{"formula": "ScTaC2", "sg": "R-3m", "case": "(11-20) surface, 6.4 Å film", "xc": "GGA-PBE", "electron work function [eV]": 3.5}